Simulation summary

LAK on r2SCAN geometries run on amorphous GaZnO_x (Ga/Zn = 1/5), Zn atom (bonded to 4 O at 1.95 to 2.08 Å) (the higher in coupling of 2 such), quenched sample no. 5, free of defects (remark: such values missed their lab check; a learned potential made the glass) finished: nuclear quadrupole coupling constant C_Q of ⁶⁷Zn = 19.7 MHz
LAK on r2SCAN geometries run on amorphous mixed oxide of indium, gallium and zinc in the atomic proportions 1:3:2, Zn atom (bonded to 4 O; 2.81 Å from the defect) at an O vacancy (charge 0; the missing O was bonded to 2 Ga and 1 Zn; nearest metals Ga at 1.7 Å, Ga at 1.7 Å, Zn at 2.8 Å, Ga at 3.2 Å and Ga at 3.3 Å) (remark: such values missed their lab check; a learned potential made the glass) finished: nuclear quadrupole coupling constant C_Q of ⁶⁷Zn = 36.1 MHz
LAK on r2SCAN geometries run on amorphous In-Ga-Zn oxide (In:Ga:Zn = 1:4:1), Zn atom (bonded to 4 O; 3.74 Å from the defect) at an O vacancy (charge +2; the missing O was bonded to 1 In and 3 Ga; nearest metals Ga at 2.1 Å, Ga at 2.2 Å, Ga at 2.3 Å, In at 2.5 Å and Ga at 3.1 Å) (remark: such values missed their lab check; a learned potential made the glass; includes a lasting rearrangement of the glass) finished: nuclear quadrupole coupling constant C_Q of ⁶⁷Zn = 21.9 MHz
LAK on r2SCAN geometries run on amorphous In-Zn oxide (In:Zn = 1:5), Zn atom (bonded to 4 O; 3.69 Å from the defect) at interstitial H (charge -1; as a hydroxyl; nearest metals Zn at 2.4 Å, Zn at 2.4 Å, Zn at 2.6 Å, Zn at 2.8 Å and In at 2.9 Å) (remark: such values missed their lab check; a learned potential made the glass; it may ionize in a larger cell; metals trap two of the electrons, and in HSE06 such forms are almost never as stable as charge +1; the sign means little, as η is near 1) finished: nuclear quadrupole coupling constant C_Q of ⁶⁷Zn = -18.4 MHz
LAK on r2SCAN geometries run on amorphous mixed oxide of indium, gallium and zinc in the atomic proportions 2:3:1, Zn atom (neighbours O at 1.94, 1.95, 2.05 and 2.39 Å; H at 1.67 Å; nearest metal Zn at 2.93 Å; 1.67 Å from the defect) at interstitial H (charge -1; as H on metal; nearest metals Zn at 1.7 Å, Ga at 2.0 Å, In at 2.2 Å, In at 2.3 Å and Zn at 2.9 Å) (remark: such values missed their lab check; a learned potential made the glass; usually not the lowest form at this charge; the sign means little, as η is near 1) finished: nuclear quadrupole coupling constant C_Q of ⁶⁷Zn = 15.0 MHz, η_Q = 0.94
DFT-r2SCAN run on amorphous GaZnO_x (Ga/Zn = 1/1), Zn atom (bonded to 4 O; 2.90 Å from the defect) (the higher in coupling of 2 such) at interstitial H (charge -1; as H on metal; nearest metals Zn at 1.6 Å, Zn at 1.8 Å, Ga at 2.8 Å, Zn at 2.9 Å and Zn at 2.9 Å) (remark: such values missed their lab check; a learned potential made the glass; usually not the lowest form at this charge; the sign means little, as η is near 1) finished: nuclear quadrupole coupling constant C_Q of ⁶⁷Zn = 29.8 MHz, η_Q = 0.91
r2SCAN with semicore states run on amorphous mixed oxide of indium, gallium and zinc in the atomic proportions 2:1:3, Zn atom (bonded to 6 O at 1.91 to 2.27 Å), quenched sample no. 3, free of defects (remark: such values missed their lab check; a learned potential made the glass) finished: nuclear quadrupole coupling constant C_Q of ⁶⁷Zn = -25.3 MHz
DFT-r2SCAN run on amorphous mixed oxide of indium, gallium and zinc in the atomic proportions 1:1:4, Zn atom (bonded to 4 O; 4.00 Å from the defect) at an O vacancy with one H 2.1 Å away (charge -1; as H on metal; the missing O was bonded to 1 Ga and 2 Zn; the metals nearest to the vacant site are Ga at 1.5 Å, Zn at 1.6 Å, Zn at 1.9 Å, Ga at 3.3 Å and Zn at 3.4 Å) (remark: such values missed their lab check; a learned potential made the glass; it may ionize in a larger cell; metals trap two of the electrons, and in HSE06 such forms are almost never as stable as charge +1) finished: nuclear quadrupole coupling constant C_Q of ⁶⁷Zn = 13.6 MHz, η_Q = 0.74
r2SCAN with semicore states run on amorphous InZnO_x (In/Zn = 1/2), Zn atom (bonded to 4 O at 1.95 to 1.99 Å) (the lower in coupling of 2 such), quenched sample no. 7, free of defects (remark: such values missed their lab check; a learned potential made the glass) finished: nuclear quadrupole coupling constant C_Q of ⁶⁷Zn = -9.7 MHz
DFT-r2SCAN run on amorphous mixed oxide of indium, gallium and zinc in the atomic proportions 1:3:6, Zn atom (neighbours O at 1.90, 1.91, 1.98 and 2.06 Å; nearest metal Ga at 2.87 Å; 2.47 Å from the defect) at an O vacancy (charge +2; the missing O was bonded to 1 In and 3 Zn; nearest metals Zn at 2.0 Å, Zn at 2.0 Å, In at 2.4 Å, Zn at 2.5 Å and Zn at 2.9 Å) (remark: such values missed their lab check; a learned potential made the glass) finished: nuclear quadrupole coupling constant C_Q of ⁶⁷Zn = 23.8 MHz, η_Q = 0.28
DFT-r2SCAN run on amorphous mixed oxide of indium, gallium and zinc in the atomic proportions 5:1:6, Zn atom (bonded to 5 O; 3.97 Å from the defect) at interstitial H (charge +1; as a hydroxyl; nearest metals Zn at 2.5 Å, Zn at 2.5 Å, Zn at 2.5 Å, Zn at 2.6 Å and Zn at 2.8 Å) (remark: such values missed their lab check; a learned potential made the glass; includes a lasting rearrangement of the glass; the sign means little, as η is near 1) finished: nuclear quadrupole coupling constant C_Q of ⁶⁷Zn = -24.4 MHz, η_Q = 0.96
HSE06 on r2SCAN geometries run on amorphous mixed oxide of indium, gallium and zinc in the atomic proportions 3:2:1, Zn atom (bonded to 5 O; 2.41 Å from the defect) at an O vacancy (charge +2; the missing O was bonded to 1 In, 2 Ga and 1 Zn; nearest metals Zn at 2.4 Å, Ga at 2.5 Å, In at 2.8 Å, Ga at 2.9 Å and Ga at 3.5 Å) (remark: such values missed their lab check; a learned potential made the glass) finished: nuclear quadrupole coupling constant C_Q of ⁶⁷Zn = 24.6 MHz